DFT results

compound; system; method; remark; electric quadrupole coupling constant C_Q of the O-17 nucleus [MHz]
glassy Ga₂O₃; "O atom (bonded to 3 Ga; 3.61 Å from the defect) at an O vacancy holding one H (charge +1; as H on metal; the missing O was bonded to 3 Ga; nearest metals Ga at 1.8 Å, Ga at 2.2 Å, Ga at 2.3 Å, Ga at 3.1 Å and Ga at 3.6 Å)"; LAK on r²SCAN geometries; "such values missed their lab check; a learned potential made the glass"; 4.47